First-principles data

gas-phase dissociation Cu(acac)(C2H4)⁺ → Cu(C2H4) + acac⁺ (rearranged), acac: acetylacetonato
functional: ωB97M-V//ωB97X-D3(BJ)
remark: not checked against measurements
dissociation energy D_0: 5.28 eV

CO neutral loss (FeF2(CO)3⁻ → FeF2(CO)2⁻, gas phase)
functional: ωB97M-V//ωB97X-D3(BJ)
remark: not checked against measurements; far from the other functionals; a ground state's spin is unsure; spin-contaminated
dissociation energy D_0: 0.14 eV

the gas-phase dissociation InH(NH3)⁺ → In(NH3) + H⁺
functional: ωB97M-V//ωB97X-D3(BJ)
remark: not checked against measurements
dissociation energy D_0: 9.13 eV

gas-phase fragmentation of precursor ion Ir(OAc)3⁺ to product ion Ir(OAc)2⁺ and neutral OAc
functional: ωB97M-V//ωB97X-D3(BJ)
remark: not checked against measurements
dissociation energy D_0: 3.42 eV

the gas-phase dissociation HfCl4(NCMe)⁺ → HfCl4 + MeCN⁺, NCMe: acetonitrile
functional: ωB97M-V//ωB97X-D3(BJ)
remark: not checked against measurements
dissociation energy D_0: 2.95 eV

unimolecular decomposition SbHBr2⁻ → H + SbBr2⁻ in vacuum
functional: ωB97M-V//ωB97X-D3(BJ)
remark: not checked against measurements; a ground state's spin is unsure
dissociation energy D_0: 2.57 eV

gas-phase dissociation SiMeBr⁺ → SiMe⁺ + Br
functional: ωB97M-V//ωB97X-D3(BJ)
remark: not checked against measurements
dissociation energy D_0: 2.17 eV

gas-phase dissociation InH2(OMe)⁺ → InH2⁺ + OCH3
functional: ωB97M-V//ωB97X-D3(BJ)
remark: not checked against measurements
dissociation energy D_0: 1.22 eV

gas-phase dissociation RuMe3⁺ → RuMe2⁺ + CH3
functional: ωB97M-V//ωB97X-D3(BJ)
remark: not checked against measurements
dissociation energy D_0: 2.38 eV

gas-phase dissociation ZrCl3(OMe)⁻ → ZrCl2(OMe) + Cl⁻
functional: ωB97M-V//ωB97X-D3(BJ)
remark: not checked against measurements
dissociation energy D_0: 2.43 eV

gas-phase dissociation AlMe(SH)⁻ → AlMe + SH⁻
functional: ωB97M-V//ωB97X-D3(BJ)
remark: not checked against measurements
dissociation energy D_0: 1.66 eV

the gas-phase dissociation GaH3(NH3)⁺ (in loosely held pieces) → GaH2(NH3) + H⁺
functional: ωB97M-V//ωB97X-D3(BJ)
remark: not checked against measurements
dissociation energy D_0: 8.45 eV

gas-phase dissociation MoCl4(OtBu)⁻ → MoCl3(OtBu) + Cl⁻
functional: ωB97M-V//ωB97X-D3(BJ)
remark: not checked against measurements
dissociation energy D_0: 2.30 eV

gas-phase dissociation GeH2Ph⁻ → GeH2⁻ + Ph
functional: ωB97M-V//ωB97X-D3(BJ)
remark: not checked against measurements
dissociation energy D_0: 3.32 eV

gas-phase dissociation C5F12⁺ → n-C4F9 + CF3⁺, parent molecule: perfluoropentane
functional: ωB97M-V//ωB97X-D3(BJ)
remark: not checked against measurements
dissociation energy D_0: 1.03 eV

gas-phase dissociation BH3(AsH3)⁻ (in loosely held pieces) → BH2(AsH3)⁻ (rearranged) + H
functional: ωB97M-V//ωB97X-D3(BJ)
remark: not checked against measurements
dissociation energy D_0: 0.99 eV